First-principles data

We ran DFT (r2SCAN) on CaY2Pd (space group P4/mmm) and found that its a is 3.577 Å and its cell length c is 9.264 Å.
We ran DFT (r2SCAN) on Cd_Al in Al₂CTa₃ (space group P4₁32) (1 out of 8) and found that its a is 7.081 Å, its ⟨dNN⟩ (dopant site, 12-fold coordination) is 2.905 Å and its relative change in volume per atom is 0.938 %.